Mo5Ag2 (C2/m), on the lattice of Mo5Cu2; HSE06; density of electronic states g(E) within roughly 0.2 eV on either side of the Fermi level: 0.494 states/eV per atom